## aqueous cleavage of the In-O bond of In(OH)2(H2O)-OZn(OH)(H2O)2 (a cluster model of an oxide of In, Ga, Zn or Sn, such as IGZO or ITO) by H3PO4, 3 additional explicit H₂O, etchant at 1 mol L⁻¹, path starting with binding of the new group at the metal center
ωB97M-V/SMD//B3LYP-D4 results
remark: this method missed its lab check; includes the metal's uptake of water; the metal may hold too few waters; forms with a further bridge, which can be much lower, were left out
electronic energy of the product complex relative to the isolated reactants: -138.1 kJ/mol

## aqueous complexation of the [Cu(H2O)4]⁺ cation by the CH2N5⁻ anion to produce [Cu(CH2N5)(H2O)] + 3 H2O, ligand, in any protonation state: 5-aminotetrazolate
PBE0-D3(BJ)/SMD//B3LYP-D4 with 12 explicit outer waters results
remark: the same calculation in ωB97M-V/SMD missed its lab check; the method's mean absolute error on like measurements is 2.2 log units
log K for binding at 25 °C: 7.2

## isolated slab of 10 cation layers cut parallel to the (010) plane of β-Ga2O3 (space group C2/m), reference cell for hkl: 12.2 × 3.0 × 5.8 Å, adsorbate loading per face: 2 H2O per 69 Å²
r2SCAN on r2SCAN+rVV10 geometries results
remark: not checked against measurements
energy relative to the bulk β (C2/m) phase and free H2O at 0 K: 158.2 meV per cation

## clean Cu(111), bis(ethylcyclopentadienyl)ruthenium adsorbed on a full inhibitor layer of 1-hexyne (bound by BuCCH → C6H9* + ½ H2; 6.1 per nm²), less one molecule per cell,, 1.48 nm² supercell, gas pressure 10 Pa
transition-state theory on optB88-vdW//r2SCAN+rVV10 results
remark: not checked against measurements; with estimated vibrations
log10 of the equilibrium fractional coverage by the intact molecule at 250 °C, ignoring reactions: -5.6